First-principles data

formula, symmetry, functional, result
Al1 Mo4 W1, C2/m, r2SCAN meta-GGA, W 5d orbital occupancy per atom 4.8; mean energy of the filled tungsten 5d states measured from the Fermi level -2.82 eV; Mo 4d orbital occupancy per atom 5.2; mean energy of the filled molybdenum 4d states measured from the Fermi level -2.49 eV; Al 3p orbital occupancy per atom 2.2; mean energy of the filled aluminum 3p states measured from the Fermi level -3.10 eV
Ba6CuAg, P-31c, r2SCAN meta-GGA, Ba 5p orbital occupancy per atom 6.0; mean energy of the filled barium 5p states measured from the Fermi level -14.76 eV; Cu 3d orbital occupancy per atom 9.9; mean energy of the filled copper 3d states measured from the Fermi level -3.08 eV; Ag 4d orbital occupancy per atom 9.9; mean energy of the filled silver 4d states measured from the Fermi level -5.23 eV
SrYAl4, F-43m, r2SCAN meta-GGA, Y 4d orbital occupancy per atom 2.2; mean energy of the filled yttrium 4d states measured from the Fermi level -1.79 eV; Al 3p orbital occupancy per atom 2.4; mean energy of the filled aluminum 3p states measured from the Fermi level -2.85 eV
Ba1 F11 Tc2, I4/mcm, r2SCAN meta-GGA, Ba 5p orbital occupancy per atom 6.0; Ba 5p-band center vs. VBM (occupied states) -10.76 eV; Tc 4d orbital occupancy per atom 4.4; Tc 4d-band center vs. VBM (occupied states) -3.97 eV; F 2p orbital occupancy per atom 5.5; F 2p-band center vs. VBM (occupied states) -4.15 eV
Au5 Ba6 Sn1, Immm, r2SCAN meta-GGA, Ba 5p orbital occupancy per atom 6.0; mean energy of the filled barium 5p states measured from the Fermi level -14.26 eV; Au 5d orbital occupancy per atom 9.9; mean energy of the filled gold 5d states measured from the Fermi level -4.44 eV; Sn 5s orbital occupancy per atom 1.7; mean energy of the filled tin 5s states measured from the Fermi level -6.69 eV
Y8P4Se3, C2/m, r2SCAN meta-GGA, Y 4d orbital occupancy per atom 2.1; P 3p orbital occupancy per atom 4.0; mean energy of the filled phosphorus 3p states measured from the Fermi level -3.21 eV; Se 4p orbital occupancy per atom 4.6; mean energy of the filled selenium 4p states measured from the Fermi level -4.91 eV
Ag2 Cl3 K1, Cmcm, r²SCAN+rVV10, K 3p orbital occupancy per atom 6.0; K 3p-band center vs. VBM (occupied states) -12.70 eV; Ag 4d orbital occupancy per atom 9.9; Ag 4d-band center vs. VBM (occupied states) -1.97 eV; Cl 3p orbital occupancy per atom 5.7; Cl 3p-band center vs. VBM (occupied states) -2.83 eV
C12H18Cl3NO2Si2Ti, P-1, r²SCAN+rVV10, N 2p orbital occupancy per atom 4.3; N 2p-band center vs. VBM (occupied states) -3.36 eV; H 1s orbital occupancy per atom 0.7; H 1s-band center vs. VBM (occupied states) -5.24 eV; Ti 3d orbital occupancy per atom 2.2; Ti 3d-band center vs. VBM (occupied states) -3.21 eV
C32H16Cl2N8Sn, P-1, r²SCAN+rVV10, N 2p orbital occupancy per atom 3.6; N 2p-band center vs. VBM (occupied states) -5.03 eV; H 1s orbital occupancy per atom 0.7; H 1s-band center vs. VBM (occupied states) -6.32 eV; Cl 3p orbital occupancy per atom 5.6; Cl 3p-band center vs. VBM (occupied states) -2.23 eV
Ca2PdAuAl4, Amm2, r2SCAN meta-GGA, Pd 4d orbital occupancy per atom 9.4; mean energy of the filled palladium 4d states measured from the Fermi level -3.93 eV; Au 5d orbital occupancy per atom 9.6; mean energy of the filled gold 5d states measured from the Fermi level -5.89 eV; Al 3p orbital occupancy per atom 2.5; mean energy of the filled aluminum 3p states measured from the Fermi level -2.80 eV
Cs2GdYS4, P-3m1, r²SCAN+rVV10, Cs 5p orbital occupancy per atom 5.9; Cs 5p-band center vs. VBM (occupied states) -7.87 eV; Gd 5d orbital occupancy per atom 1.8; Gd 4f orbital occupancy per atom 7.1; Gd 4f-band center vs. VBM (occupied states) -3.68 eV; Y 4d orbital occupancy per atom 1.7
Al2 Ba1 H8, R-3m, r2SCAN meta-GGA, Ba 5p orbital occupancy per atom 6.0; Ba 5p-band center vs. VBM (occupied states) -11.38 eV; Al 3p orbital occupancy per atom 1.9; Al 3p-band center vs. VBM (occupied states) -1.45 eV; H 1s orbital occupancy per atom 1.3; H 1s-band center vs. VBM (occupied states) -1.82 eV
Fe1 Gd3 O6, Cmc21, r²SCAN+U, Gd 5d orbital occupancy per atom 1.2; Gd 5d-band center vs. VBM (occupied states) -2.42 eV; Gd 4f orbital occupancy per atom 7.1; Gd 4f-band center vs. VBM (occupied states) -2.15 eV; Fe 3d orbital occupancy per atom 5.7; Fe 3d-band center vs. VBM (occupied states) -4.87 eV
Cl1 Ge1 I1, Pnma, r²SCAN+rVV10, Ge 4s orbital occupancy per atom 1.9; Ge 4s-band center vs. VBM (occupied states) -6.04 eV; Ge 4p orbital occupancy per atom 1.7; I 5p orbital occupancy per atom 5.1; I 5p-band center vs. VBM (occupied states) -1.58 eV; Cl 3p orbital occupancy per atom 5.3
Ta2NbPt8, C2/m, r2SCAN meta-GGA, Ta 5d orbital occupancy per atom 3.8; mean energy of the filled tantalum 5d states measured from the Fermi level -3.85 eV; Nb 4d orbital occupancy per atom 4.1; mean energy of the filled niobium 4d states measured from the Fermi level -3.54 eV; Pt 5d orbital occupancy per atom 8.9; mean energy of the filled platinum 5d states measured from the Fermi level -4.00 eV
Ta3SeI4Br3, P3m1, r²SCAN+rVV10, Ta 5d orbital occupancy per atom 3.9; Ta 5d-band center vs. VBM (occupied states) -2.45 eV; Se 4p orbital occupancy per atom 4.3; Se 4p-band center vs. VBM (occupied states) -3.11 eV; I 5p orbital occupancy per atom 5.2; I 5p-band center vs. VBM (occupied states) -2.86 eV
HfZr7, Immm, r2SCAN meta-GGA, Hf 5d orbital occupancy per atom 2.8; mean energy of the filled hafnium 5d states measured from the Fermi level -1.50 eV; Zr 4d orbital occupancy per atom 3.1; mean energy of the filled zirconium 4d states measured from the Fermi level -1.48 eV
Bi4 Pd3 Sr2, I4/mmm, r²SCAN+rVV10, Pd 4d orbital occupancy per atom 9.4; mean energy of the filled palladium 4d states measured from the Fermi level -3.07 eV; Bi 6s orbital occupancy per atom 1.8; mean energy of the filled bismuth 6s states measured from the Fermi level -11.20 eV; Bi 6p orbital occupancy per atom 3.6; mean energy of the filled bismuth 6p states measured from the Fermi level -2.87 eV
Mn1 O4 W1, C2/c, r²SCAN+U, Mn 3d orbital occupancy per atom 5.1; Mn 3d-band center vs. VBM (occupied states) -2.89 eV; W 5d orbital occupancy per atom 3.0; W 5d-band center vs. VBM (occupied states) -5.50 eV; O 2p orbital occupancy per atom 4.9; O 2p-band center vs. VBM (occupied states) -4.01 eV
Ba1 Mg1 Sr1, I4mm, r2SCAN meta-GGA, Ba 5p orbital occupancy per atom 6.0; mean energy of the filled barium 5p states measured from the Fermi level -14.45 eV
Ag1 Br8 Cs1 In2, P-3, r²SCAN+rVV10, In 5p orbital occupancy per atom 1.5; Br 4p orbital occupancy per atom 5.4; Br 4p-band center vs. VBM (occupied states) -1.97 eV
Au1 Sc1 Te2, Amm2, r²SCAN+rVV10, Te 5p orbital occupancy per atom 4.5; mean energy of the filled tellurium 5p states measured from the Fermi level -2.98 eV
Be1 F6 Sn1 Tl2, P1, r2SCAN meta-GGA, Tl 6s orbital occupancy per atom 1.8; Tl 6s-band center vs. VBM (occupied states) -2.83 eV; Tl 6p orbital occupancy per atom 0.5; Tl 6p-band center vs. VBM (occupied states) -3.35 eV; Sn 5s orbital occupancy per atom 1.5; Sn 5s-band center vs. VBM (occupied states) -3.19 eV
Nb1 S2, P-6m2, r²SCAN+rVV10, Nb 4d orbital occupancy per atom 4.0; S 3p orbital occupancy per atom 4.4; mean energy of the filled sulfur 3p states measured from the Fermi level -3.20 eV
Ge1 In5 Mg6, P2/m, r2SCAN meta-GGA, Ge 4p orbital occupancy per atom 3.4; mean energy of the filled germanium 4p states measured from the Fermi level -2.85 eV
GdY2Mg3ZnTl2, Amm2, r2SCAN meta-GGA, Zn 3d orbital occupancy per atom 10; mean energy of the filled zinc 3d states measured from the Fermi level -7.19 eV; Tl 6s orbital occupancy per atom 1.4; mean energy of the filled thallium 6s states measured from the Fermi level -7.05 eV; Tl 6p orbital occupancy per atom 3.0; mean energy of the filled thallium 6p states measured from the Fermi level -1.63 eV
As1 La2 Pt4 Sb3, P-4m2, r2SCAN meta-GGA, Sb 5s orbital occupancy per atom 1.6; mean energy of the filled antimony 5s states measured from the Fermi level -10.33 eV; Sb 5p orbital occupancy per atom 3.4; mean energy of the filled antimony 5p states measured from the Fermi level -4.20 eV; As 4s orbital occupancy per atom 1.7; mean energy of the filled arsenic 4s states measured from the Fermi level -11.41 eV
NbAgZn6, P4/mmm, r2SCAN meta-GGA, Nb 4d orbital occupancy per atom 5.4; mean energy of the filled niobium 4d states measured from the Fermi level -2.21 eV; Ag 4d orbital occupancy per atom 9.8; mean energy of the filled silver 4d states measured from the Fermi level -5.91 eV; Zn 3d orbital occupancy per atom 10; mean energy of the filled zinc 3d states measured from the Fermi level -7.90 eV
Bi1 Br6 Li1 Pb1, P-31c, r²SCAN+rVV10, Br 4p orbital occupancy per atom 5.4; Br 4p-band center vs. VBM (occupied states) -1.84 eV
Al1 Cu4 Si1 Sr2, P-3m1, r2SCAN meta-GGA, Cu 3d orbital occupancy per atom 9.8; mean energy of the filled copper 3d states measured from the Fermi level -3.49 eV; Al 3p orbital occupancy per atom 3.1; mean energy of the filled aluminum 3p states measured from the Fermi level -2.55 eV; Si 3p orbital occupancy per atom 3.9; mean energy of the filled silicon 3p states measured from the Fermi level -3.14 eV
Au3 Ga4 La2 Pt1, P-4m2, r2SCAN meta-GGA, La 5d orbital occupancy per atom 2.1; mean energy of the filled lanthanum 5d states measured from the Fermi level -2.57 eV; La 4f orbital occupancy per atom 0.2; mean energy of the filled lanthanum 4f states measured from the Fermi level -2.00 eV; Pt 5d orbital occupancy per atom 9.0; mean energy of the filled platinum 5d states measured from the Fermi level -3.30 eV
C2H7I3N2O2, P21/c, r²SCAN+rVV10, N 2p orbital occupancy per atom 3.7; N 2p-band center vs. VBM (occupied states) -7.49 eV; I 5p orbital occupancy per atom 5.2; I 5p-band center vs. VBM (occupied states) -1.25 eV